Q: What does band alignment (HSE06, as a correction to r²SCAN) give for the (010) facet of orthorhombic dicadmium stannate?
A: The HSE06 conduction band offset relative to GaN is -1.68 eV, the hole barrier height Φ$_h$ from GaN (HSE06) is 0.53 eV and the HSE06 limiting barrier height from GaN at the most stable surface is -1.68 eV.